First-principles data

BiLa$_2$O$_2$ in #139, Cl$_{O}$, 1 in every 10 substituted; r2SCAN meta-GGA (remark: doubtful: the average over energy may be far from the value at the Fermi level itself, and can even change the other way); DOS within ~0.4 eV of E$_F$ 0.139 states/eV per atom
CuV$_{12}$Ge$_3$ in #47, neutral Cu$_{V}$ (site 3 of 5), 32-atom host supercell; optB86b-vdW; DOS within ~0.4 eV of E$_F$ 1.221 states/eV per atom
Ir$_7$Ta in #225; r2SCAN+SOC; DOS within ~0.4 eV of E$_F$ 0.717 states/eV per atom
Ru$_2$ScBa$_3$O$_9$ in #164, Ca$_{Ba}$ (site 1 of 2), 1 in every 6 substituted; r2SCAN meta-GGA; DOS within ~0.4 eV of E$_F$ 0.462 states/eV per atom; total spin moment m$_s$ of the cell 0.002 Bohr magnetons; largest on-site spin moment 1.544 Bohr magnetons